Computed values

Q: What does DFT-r2SCAN give for Sc<sub>9</sub>In<sub>3</sub>O<sub>2</sub> (scandium indium oxide) (P-3m1)?
A: The electron count per formula unit in the interstitial region is 0.40.

Task: estimate the r2SCAN+rVV10 shifted to the HSE06 gap result for LiAgTcBr6 (P-31c).
Answer: static refractive index n(0) 2.38, ε<sub>inf</sub> 5.66, real part of the complex refractive index at 589 nm 2.77, birefringence in the long-wavelength limit 0.041, birefringence (λ = 589 nm) 0.097 and direct absorption edge (α = 1 μm⁻¹) 2.29 eV

Q: What does DFT-r2SCAN give for titanyl sulfate (C2/c)?
A: The elastic tensor component C<sub>44</sub> is 59.9 GPa, the elastic tensor component C<sub>55</sub> is 44.9 GPa, the elastic tensor component C<sub>66</sub> is 56.8 GPa, the elastic tensor component C<sub>15</sub> is -34.3 GPa, the elastic tensor component C<sub>25</sub> is -39.8 GPa and the elastic tensor component C<sub>35</sub> is -26.5 GPa.

Task: estimate the r2SCAN+rVV10 result for Cs<sub>2</sub>Pd<sub>2</sub>RhS<sub>4</sub> (cesium palladium rhodium sulfide) (Fmmm).
Answer: mean Cs Bader volume 35.4 Å^3, mean Pd Bader volume 18.8 Å^3, mean Rh Bader volume 18.9 Å^3 and mean S Bader volume 26.1 Å^3

Task: estimate the DFT-r2SCAN result for the Pt-Sn compound Pt<sub>7</sub>Sn (Fm-3m).
Answer: mean Pt Bader volume 16.2 Å^3 and mean Sn Bader volume 13.1 Å^3

Task: estimate the DFT-r2SCAN result for Ca<sub>2</sub>ScNpN<sub>4</sub> (calcium scandium neptunium nitride) (P2/m).
Answer: electron effective mass along b 0.23 mₑ, effective mass of electrons at an angle of 18° to the normal of the ab plane 0.49 mₑ and electron effective mass m<sub>e</sub>* at 18° from a 1.4 mₑ

Task: estimate the DFT-r2SCAN result for the Zn-Al compound Zn<sub>7</sub>Al<sub>6</sub> (R-3m).
Answer: D(E<sub>F</sub>) 0.32 per eV per atom

Task: estimate the DFT-r2SCAN result for the K-Hg compound K<sub>2</sub>Hg<sub>7</sub> (P-3m1).
Answer: real part of the dielectric function at 633 nm 2.9 and absorptive part ε<sub>2</sub> of the complex permittivity for 633 nm light 11

Task: estimate the DFT-r2SCAN result for FeIr3Al2 (P4/mmm).
Answer: imaginary part of the interband dielectric function at 0.5 eV 21, imaginary part of the interband dielectric function at 0.75 eV 20, imaginary part of the interband dielectric function at 1 eV 23, imaginary part of the interband dielectric function at 1.25 eV 19, imaginary part of the interband dielectric function at 1.5 eV 21 and imaginary part of the interband dielectric function at 2 eV 17

Task: estimate the DFT-r2SCAN result for Ti2TcGa (P4/mmm, tetragonal).
Answer: real part of the dielectric function at 633 nm 19 and absorptive part ε<sub>2</sub> of the complex permittivity for 633 nm light 25

Task: estimate the DFT-r2SCAN result for Nb<sub>2</sub>VB<sub>6</sub> (niobium vanadium boride) (P6/mmm).
Answer: plasma energy 6.64 eV, root mean square (RMS) electron velocity on the Fermi surface 6.57 ×10⁵ m/s, product of resistivity and mean free path 7.63 ×10⁻¹⁶ Ω m², minimum unscreened plasma frequency 6.09 eV, highest plasma frequency ω<sub>p</sub> in any direction 6.90 eV and resistivity–mean free path product along the best axis 6.91 ×10⁻¹⁶ Ω m²

Task: estimate the DFT-r2SCAN result for Cs<sub>2</sub>Cu<sub>3</sub>HgF<sub>12</sub> (cesium copper mercury fluoride) (C2/m).
Answer: size of the spin moment per copper atom with spin-orbit interaction included 1.04 μB and total spin mag. moment incl. SO coupling 1.50 μB per formula unit

Q: What does DFT-r2SCAN give for Eu2SiO3Cl2 (I4/m)?
A: The avg. Bader charge (Eu) is 1.62 e, the avg. Bader charge (Si) is 3.32 e, the avg. Bader charge (O) is -1.64 e and the avg. Bader charge (Cl) is -0.81 e.

Q: What does DFT-r2SCAN give for the Au-Sn-Bi compound Au<sub>4</sub>SnBi (F-43m)?
A: The compression modulus is 105 GPa.

Q: What does DFT-HSE06 give for CaNiSi (calcium nickel silicide) (P4/nmm)?
A: The calculated band gap is 0.0 eV.

Task: estimate the DFT-r2SCAN result for the Sr-Ir-Ga compound SrIr<sub>2</sub>Ga<sub>2</sub> (Fddd).
Answer: magnitude of C<sub>Q</sub>(Ga) 59.6 MHz and highest NQR transition frequency for Ga 32.4 MHz